DFT results

formula & case & functional & remark & reaction energy ΔE for taking up the ligand [eV] \\
\hline
fluorinated (-111) facet of m-HfO$_2$ carrying 18.3 F per square nanometre & reaction HfH3* + F* + H2(g) → HfH4* + HF(g) at a top Hf atom (originally bonded to 6 F; already out on the surface, 6.3 Å from its lattice site), restructured surface, 1.31 nm² supercell & r2SCAN+rVV10 & not checked against measurements; includes a rearrangement of the surface; the last uptake includes an O atom's return to its site; the surface has many rebuilt forms, and lower ones may exist; the surface is metastable, as it has a lower form & 2.13 \\
amorphous ZrF$_4$ model & reaction ZrBr3* + F* + SiBr4(g) → ZrBr4* + SiFBr3(g) at a top Zr atom (originally bonded to 6 F), 1.39 nm^2 surface supercell & RPBE//r2SCAN+rVV10 & not checked against measurements; a state may be metastable; one site of one small amorphous model & 1.26 \\
GaF$_3$ (01-12) facet at its site of sixfold coordination & reaction Ga(NMe2)2* + F* + HNMe2(g) → Ga(NMe2)3* + HF(g) at a top Ga atom (originally bonded to 6 F), 2.01 nm^2 surface supercell & HSE06-D3(BJ)//r2SCAN+rVV10 & not checked against measurements; a state may be metastable & -0.02 \\